DFT results

normal spinel CoGa₂O₄, temperature: 300 by HSE06 (remark: without scattering by spins) -> κL along the highest-κL direction (BTE, HSE06, 300 K) 23.93 W m⁻¹ K⁻¹, Tr(κL)/3 of the isotope-pure crystal at room temperature from the phonon Boltzmann equation with HSE06 24.07 W m⁻¹ K⁻¹, lattice contribution to the a-axis thermal conductivity at room temperature (HSE06 + BTE) 23.93 W m⁻¹ K⁻¹, HSE06-BTE κl ∥ b at room temperature 23.93 W m⁻¹ K⁻¹, c-axis κl at room temperature obtained by solving the BTE at the HSE06 level 23.93 W m⁻¹ K⁻¹; vs experiment: thermal conductivity = 13.4 W/(m K) (spinel, single crystal, 298 K)
CuHg₂InS₄ (space group I4̄2m), temperature: 300 by HSE06 -> κL along the highest-κL direction (BTE, HSE06, 300 K) 2.17 W m⁻¹ K⁻¹, Tr(κL)/3 of the isotope-pure crystal at room temperature from the phonon Boltzmann equation with HSE06 1.97 W m⁻¹ K⁻¹, τ_4ph⁻¹/τ_tot⁻¹ for heat-carrying phonons at room temperature (HSE06, Boltzmann equation) 35.2 %, phonon mean free path at 50% cumulative lattice thermal conductivity at room temperature (BTE, HSE06) 29.4 nm, lattice contribution to the a-axis thermal conductivity at room temperature (HSE06 + BTE) 2.17 W m⁻¹ K⁻¹, HSE06-BTE κl ∥ b at room temperature 2.17 W m⁻¹ K⁻¹
Ba₅Ta₄O₁₅ (space group P3̄m1), temperature: 300 by HSE06 -> κL along the highest-κL direction (BTE, HSE06, 300 K) 3.08 W m⁻¹ K⁻¹, Tr(κL)/3 of the isotope-pure crystal at room temperature from the phonon Boltzmann equation with HSE06 2.66 W m⁻¹ K⁻¹, τ_4ph⁻¹/τ_tot⁻¹ for heat-carrying phonons at room temperature (HSE06, Boltzmann equation) 9.0 %, phonon mean free path at 50% cumulative lattice thermal conductivity at room temperature (BTE, HSE06) 9.3 nm, lattice contribution to the a-axis thermal conductivity at room temperature (HSE06 + BTE) 3.08 W m⁻¹ K⁻¹, HSE06-BTE κl ∥ b at room temperature 3.08 W m⁻¹ K⁻¹
BeZnSn₂As₄ (space group I4̄2m) by HSE06 -> κL along the highest-κL direction (BTE, HSE06, 300 K) 22.42 W m⁻¹ K⁻¹